DFT results

## intermetallic Ta3Al [No. 63]
OFR2 results
density of states within about 0.2 eV of the Fermi energy: 0.485 states/eV per atom

## intermetallic Rh2ZnAl [No. 225]
LDA results
density of states within about 0.2 eV of the Fermi energy: 0.265 states/eV per atom
Fermi velocity averaged over the Fermi surface: 8.138 10⁵ m/s

## intermetallic Zr2VAl3 [No. 166], +2.4% uniaxial deformation along [0001], cell otherwise fixed
TM results
density of states within about 0.2 eV of the Fermi energy: 0.868 states/eV per atom
spin polarization near the Fermi level: -7.15 %
largest atomic spin magnetic moment: 0.722 μB

## ruthenium aluminum germanide Ru4Al3Ge [No. 123], keeping the Fe4Al3Ge lattice
PBEsol+SOC results
density of states within about 0.2 eV of the Fermi energy: 0.547 states/eV per atom